| Crystal | Symmetry | System | Functional | Remark | Result |
|---|---|---|---|---|---|
| TaNb<sub>3</sub>Ni<sub>8</sub>Cu<sub>4</sub> | Fmm2, #42 | - | r2SCAN | - | lattice constant a 8.608 Å; lattice constant b 10.42 Å; lattice constant c 8.836 Å; density 9.919 g/cm³; mean distance to the nearest neighbour 2.497 Å; shortest distance from Ni to its first shell of neighbours 2.481 Å |
| Fe<sub>3</sub>Pt<sub>4</sub>In | Pmmm, #47 | - | r2SCAN | - | net moment 1.33 μB/atom |
| C<sub>3</sub>H<sub>2</sub>F<sub>6</sub>O<sub>4</sub>S<sub>2</sub> | P2<sub>1</sub>, #4 | at 2 GPa | HSE06+D3 | - | calculated band gap 7.19 eV |
| YSH | P-6m2, #187 | - | SevenNet-l3i5 (machine-learned potential) | - | volume 15.3 Å³/atom |
| B2 IrAl | Pm-3m, #221 | -0.75% biaxial strain in the (111) plane | GW (G₀W₀@PBE) | doubtful | mean Fermi velocity 4.148 10⁵ m/s |
| IrCu8 | I4/mmm | - | GAM | - | energy of formation 0.06 eV/atom |
| Ni5Si | Cmmm | -0.8% biaxial strain in the (001) plane | PBEsol | - | density of states within about 0.2 eV of the Fermi level 1.219 states/eV per atom; spin polarisation near the Fermi level -13.71 %; largest spin moment on one atom 0.095 μB; energy relative to the unstrained cell 1.180 meV/atom; mean in-plane stress, positive in tension -2.071 GPa |
| WFe<sub>3</sub>Si<sub>2</sub> | P4/mmm, #123 | at 6 GPa | PBEsol | - | density of states within about 0.2 eV of the Fermi level 0.533 states/eV per atom |